Computed values

Sc<sub>3</sub>CuGa<sub>3</sub> intermetallic (space group C2/m) | r2SCAN meta-GGA | imaginary dielectric function ε<sub>2</sub> (interband only) at 0.5 eV 49 | imaginary dielectric function ε<sub>2</sub> (interband only) at 0.75 eV 52 | imaginary dielectric function ε<sub>2</sub> (interband only) at 1 eV 40 | imaginary dielectric function ε<sub>2</sub> (interband only) at 1.25 eV 29 | imaginary dielectric function ε<sub>2</sub> (interband only) at 1.5 eV 23 | imaginary dielectric function ε<sub>2</sub> (interband only) at 2 eV 14
ErAgGe (space group P-62m) | r2SCAN meta-GGA | imaginary dielectric function ε<sub>2</sub> (interband only) at 3 eV 22 | imaginary dielectric function ε<sub>2</sub> (interband only) at 5 eV 7.4
Ca<sub>2</sub>Rh<sub>2</sub>ZnSn<sub>3</sub> intermetallic (space group Cm) | r2SCAN meta-GGA | imaginary dielectric function ε<sub>2</sub> (interband only) at 0.5 eV 65 | imaginary dielectric function ε<sub>2</sub> (interband only) at 0.75 eV 36 | imaginary dielectric function ε<sub>2</sub> (interband only) at 1 eV 27 | imaginary dielectric function ε<sub>2</sub> (interband only) at 1.25 eV 19 | imaginary dielectric function ε<sub>2</sub> (interband only) at 1.5 eV 16 | imaginary dielectric function ε<sub>2</sub> (interband only) at 2 eV 12
La2NiGa10 (space group I4/mmm) | r2SCAN meta-GGA | imaginary dielectric function ε<sub>2</sub> (interband only) at 0.5 eV 100 | imaginary dielectric function ε<sub>2</sub> (interband only) at 0.75 eV 55 | imaginary dielectric function ε<sub>2</sub> (interband only) at 1 eV 30 | imaginary dielectric function ε<sub>2</sub> (interband only) at 1.25 eV 30 | imaginary dielectric function ε<sub>2</sub> (interband only) at 1.5 eV 33 | imaginary dielectric function ε<sub>2</sub> (interband only) at 2 eV 32
Cr<sub>2</sub>ZrCP (space group Cmcm) | r2SCAN meta-GGA | imaginary dielectric function ε<sub>2</sub> (interband only) at 0.5 eV 71 | imaginary dielectric function ε<sub>2</sub> (interband only) at 0.75 eV 57 | imaginary dielectric function ε<sub>2</sub> (interband only) at 1 eV 50 | imaginary dielectric function ε<sub>2</sub> (interband only) at 1.25 eV 38 | imaginary dielectric function ε<sub>2</sub> (interband only) at 1.5 eV 29 | imaginary dielectric function ε<sub>2</sub> (interband only) at 2 eV 21
Ba<sub>2</sub>Pd intermetallic (space group Pnma) | r2SCAN meta-GGA | imaginary dielectric function ε<sub>2</sub> (interband only) at 0.5 eV 49 | imaginary dielectric function ε<sub>2</sub> (interband only) at 0.75 eV 36 | imaginary dielectric function ε<sub>2</sub> (interband only) at 1 eV 25 | imaginary dielectric function ε<sub>2</sub> (interband only) at 1.25 eV 18 | imaginary dielectric function ε<sub>2</sub> (interband only) at 1.5 eV 12 | imaginary dielectric function ε<sub>2</sub> (interband only) at 2 eV 7.9
Ta<sub>2</sub>VRu intermetallic (space group P4/mmm) | r2SCAN meta-GGA | imaginary dielectric function ε<sub>2</sub> (interband only) at 0.5 eV 62 | imaginary dielectric function ε<sub>2</sub> (interband only) at 0.75 eV 51 | imaginary dielectric function ε<sub>2</sub> (interband only) at 1 eV 47 | imaginary dielectric function ε<sub>2</sub> (interband only) at 1.25 eV 39 | imaginary dielectric function ε<sub>2</sub> (interband only) at 1.5 eV 30 | imaginary dielectric function ε<sub>2</sub> (interband only) at 2 eV 21
In<sub>2</sub>Ga<sub>4</sub>Bi intermetallic (space group P2/m) | r2SCAN meta-GGA | imaginary dielectric function ε<sub>2</sub> (interband only) at 3 eV 6.6 | imaginary dielectric function ε<sub>2</sub> (interband only) at 5 eV 1.8
Bf-titanium monoboride | r2SCAN meta-GGA | imaginary dielectric function ε<sub>2</sub> (interband only) at 3 eV 16 | imaginary dielectric function ε<sub>2</sub> (interband only) at 5 eV 9.4
EuPt4Ag (space group F-43m) | r2SCAN meta-GGA | imaginary dielectric function ε<sub>2</sub> (interband only) at 0.5 eV 94 | imaginary dielectric function ε<sub>2</sub> (interband only) at 0.75 eV 55 | imaginary dielectric function ε<sub>2</sub> (interband only) at 1 eV 34 | imaginary dielectric function ε<sub>2</sub> (interband only) at 1.25 eV 30 | imaginary dielectric function ε<sub>2</sub> (interband only) at 1.5 eV 30 | imaginary dielectric function ε<sub>2</sub> (interband only) at 2 eV 16
CaPd<sub>2</sub>Zn<sub>3</sub> intermetallic (space group P6/mmm) | r2SCAN meta-GGA | imaginary dielectric function ε<sub>2</sub> (interband only) at 0.5 eV 75 | imaginary dielectric function ε<sub>2</sub> (interband only) at 0.75 eV 35 | imaginary dielectric function ε<sub>2</sub> (interband only) at 1 eV 22 | imaginary dielectric function ε<sub>2</sub> (interband only) at 1.25 eV 21 | imaginary dielectric function ε<sub>2</sub> (interband only) at 1.5 eV 19 | imaginary dielectric function ε<sub>2</sub> (interband only) at 2 eV 8.3
cesium silver cadmium bromide (Cs<sub>3</sub>Ag<sub>2</sub>CdBr<sub>9</sub>) (space group P-3m1) | r²SCAN+rVV10 | imaginary dielectric function ε<sub>2</sub> (interband only) at 3 eV 0.25 | imaginary dielectric function ε<sub>2</sub> (interband only) at 5 eV 0.79